First-principles data

The reaction Ni* + 2 Cl* + CO(g) → Ni vacancy + NiCl2(CO)(g) at a top Ni atom (originally bonded to 5 Cl) on (10-14) facet of NiCl2 (1.44 nm^2 surface supercell) was studied in ωB97M-V//r2SCAN+rVV10 (remark: not checked against measurements; another spin state is close in energy), where its net reaction energy per atom removed equals 3.07 eV.
The reaction Al* + 3 F* + CO(g) → Al vacancy + AlF3(CO)(g) at a top Al atom (originally bonded to 3 F and 3 O) on fluorinated α-Al2O3(0001), with 10.2 F per nm² (in a rebuilt form of the surface, 1.37 nm² cell) was studied in ωB97M-V//r2SCAN+rVV10 (remark: not checked against measurements; the starting site has a lower form; the surface has many rebuilt forms, and lower ones may exist), where its net reaction energy per atom removed equals 3.96 eV.
The reaction Zr* + 4 F* + TMEDA(g) → ZrF4(TMEDA)(g) (TMEDA = tetramethylethylenediamine) at the added Zr atom (originally bonded to 6 F) on (100) surface of β-ZrF4 with one ZrF4 unit added (1.54 nm^2 surface supercell) was studied in RPBE//r2SCAN+rVV10 (remark: not checked against measurements), where its net reaction energy per atom removed equals -1.11 eV.
The reaction Y* + 3 F* + PMe3(g) → Y vacancy + YF3(PMe3)(g) at a top Y atom (originally bonded to 8 F) on (010) facet of YF3 (1.66 nm^2 surface supercell) was studied in ωB97M-V//r2SCAN+rVV10 (remark: not checked against measurements), where its net reaction energy per atom removed equals 5.48 eV.
The reaction Zn* + 2 HCl(g) + DME(g) → Zn vacancy holding 2 H + ZnCl2(DME)(g) (DME = 1,2-dimethoxyethane) at a top Zn atom (originally bonded to 3 O) on bare wz-ZnO(10-10) (1.34 nm^2 surface supercell) was studied in HSE06-D3(BJ)//r2SCAN+rVV10 (remark: not checked against measurements), where its net reaction energy per atom removed equals -2.21 eV.
The etch reaction MgO(s) + 2 Hhfac(g) → Mg(hfac)2(g) + H2O(g) of bulk MgO (Fm-3m) was studied in HSE06-D3(BJ)//r2SCAN+rVV10 (remark: only r2SCAN+rVV10 has a lab check's verdict), where its net reaction energy per atom removed equals 0.26 eV.
Within r2SCAN+rVV10, the reaction Hf* + 4 F* + 2 CF3COOH(g) → Hf vacancy + HfF2(CF3COO)2(g) + 2 HF(g) at a top Hf atom (originally bonded to 6 F) on (100) facet of HfF4 (1.52 nm^2 surface supercell) (remark: this method missed its lab check on which materials etch) is found to have a net reaction energy per atom removed of 4.01 eV.
Within HSE06-D3(BJ)//r2SCAN+rVV10, the reaction Zn* + 2 Cl* + CH3CN(g) → Zn vacancy + ZnCl2(CH3CN)(g) at a top Zn atom (originally bonded to 4 Cl) on δ-ZnCl2 (100) slab (1.82 nm^2 surface supercell) (remark: not checked against measurements) is found to have a net reaction energy per atom removed of 1.98 eV.
Within r2SCAN+rVV10, the reaction Hf* + 4 Cl* + HI(g) → Hf vacancy + HfCl3I(g) + HCl(g) at a top Hf atom (originally bonded to 4 O and 3 Cl) on chlorinated monoclinic HfO2(-111), with 9.2 Cl per nm² (1.31 nm² cell) (remark: this method missed its lab check on which materials etch; includes the strain of a crowded layer; may include a rearrangement of the surface) is found to have a net reaction energy per atom removed of 1.65 eV.
The reaction Zr* + 4 F* + 2 H2(g) → Zr vacancy + ZrH2F2(g) + 2 HF(g) at a top Zr atom (originally bonded to already come out onto the surface, 6.4 Å from its site, and has 6 F) on fluorinated (-111)-oriented slab of monoclinic ZrO2 with 18.0 × 10¹⁴ fluorine atoms per cm² (after surface restructuring, in a cell of 1.33 nm²) was studied in rev-vdW-DF2//r2SCAN+rVV10 (remark: r2SCAN+rVV10 missed its lab check on which materials etch; the surface has many rebuilt forms, and lower ones may exist; the surface is metastable, as it has a lower form), where its net reaction energy per atom removed equals 6.56 eV.
Within r2SCAN+rVV10, the etch reaction MgF2(s) + 2 H2(g) → MgH2(g) + 2 HF(g) of periodic bulk crystal of MgF2 (P42/mnm) is found to have a net reaction energy per atom removed of 7.86 eV.
The etch reaction PdCl2(s) + PMe3(g) → PdCl2(PMe3)(g) of periodic bulk crystal of PdCl2 (Pnnm) was studied in r2SCAN+rVV10, where its net reaction energy per atom removed equals -0.35 eV.